First-principles data

Formula; Symmetry; System; Functional; Remark; Result
Pt2Mo-type VNi2; Immm, No. 71; r2SCAN structure, axes a < b < c; PBEsol; -; "G/A (ballistic) across (001) 0.622 ×10¹⁵ S/m²; G/A (ballistic) across (100) 1.48 ×10¹⁵ S/m²; G/A (ballistic) across (010) 1.17 ×10¹⁵ S/m²; G/A (ballistic) across (110) 1.38 ×10¹⁵ S/m²; G/A (ballistic) across (101) 1.42 ×10¹⁵ S/m²; G/A (ballistic) across (011) 1.08 ×10¹⁵ S/m²"
cobalt disilicide; Fm-3m, No. 225; Cl substituting for Co; PBEsol + defect scattering theory; not checked against measurements; specific residual resistivity (dilute limit) 15.3 μΩ cm per at.%